Calculated properties

- (11-20)-oriented ordered YTe0.5Se0.5 surface (P63/mmc, No. 194), d_slab = 10.2 Å: DFT-HSE06 workfunction 2.75 eV